Computed values

1. Sr₂MnO₃F (P4/nmm): PBE+U formation energy from the elements -3.00 eV per atom
2. FePtNi6 (P4/mmm): PET-OMat-S (machine-learned potential) formation energy from the elements -0.07 eV per atom
3. PbSi₃C₂Ge₂ (P3m1): SevenNet-0 (machine-learned potential) (remark: doubtful: it includes the strain energy of another functional's geometry) formation energy from the elements 0.20 eV per atom
4. BaSnHfZrO₆ (R3m): PBEsol (remark: doubtful: it includes the strain energy of another functional's geometry) formation energy from the elements -2.95 eV per atom
5. Na₄OsN₂S (P4/mmm): r2SCAN formation energy from the elements -0.48 eV per atom
6. AuScF₄ (R3̄m): SevenNet-l3i5 (machine-learned potential) formation energy from the elements -2.65 eV per atom
7. Cd₂ZnSe₃ (I4/mmm): rev-vdW-DF2 formation energy from the elements -0.44 eV per atom
8. ordered Sn₀.₃₇₅Si₀.₆₂₅ (P3m1): LDA (remark: doubtful: it includes the strain energy of another functional's geometry) formation energy from the elements 0.14 eV per atom
9. Hf2N2O (P-1): r2SCAN formation energy from the elements -2.48 eV per atom
10. ordered Ir₂Si₀.₅Ge₀.₅ (P6̄m2): optB86b-vdW (remark: doubtful: it includes the strain energy of another functional's geometry) formation energy from the elements -0.13 eV per atom
11. V₂Se₅ (I4/mmm): WC formation energy from the elements -0.15 eV per atom
12. WTa3O8 (Pmmm): PBEsol (remark: doubtful: it includes the strain energy of another functional's geometry) formation energy from the elements -2.43 eV per atom
13. WReS4 (Pm): r²SCAN+rVV10 (remark: doubtful: it includes the strain energy of another functional's geometry) formation energy from the elements -0.73 eV per atom
14. Au2PbSnO4 (P-3m1): WC formation energy from the elements -0.66 eV per atom
15. BeGeCTe (I2₁2₁2₁): PET-MAD-S 1.6 (machine-learned potential) formation energy from the elements 0.38 eV per atom
16. HfSnS3Se (P3m1): rev-vdW-DF2 formation energy from the elements -1.03 eV per atom
17. SrCaHf₂O₆ (Fm3̄m): PBEsol formation energy from the elements -3.31 eV per atom
18. Pt₂S₂SeTe (P3m1): r2SCAN (remark: doubtful: it includes the strain energy of another functional's geometry) formation energy from the elements 0.07 eV per atom
19. Sr3HfF10 (Pmmm): AM05 formation energy from the elements -4.02 eV per atom
20. Ba₂SnPbO₆ (P4/mmm): SevenNet-0 (machine-learned potential) formation energy from the elements -1.97 eV per atom
21. Ti₃Ir₃GeSi₂ (P6̄2m): RPBE (remark: doubtful: it includes the strain energy of another functional's geometry) formation energy from the elements -0.79 eV per atom
22. Co₁₅Ni₈B₆ (Fm3̄m): PBE formation energy from the elements -0.16 eV per atom
23. Ir₃NiGeSi₃ (Pm): SevenNet-l3i5 (machine-learned potential) formation energy from the elements -0.57 eV per atom
24. ordered Sn₀.₅Ge₀.₅Te₂ (Cmc2₁): rev-vdW-DF2 (remark: doubtful: it includes the strain energy of another functional's geometry) formation energy from the elements -0.04 eV per atom